Crystal & Symmetry & Theory & Enthalpy of formation [eV per atom] \\
\hline
In2TeSe & R3m & LDA & -0.4 \\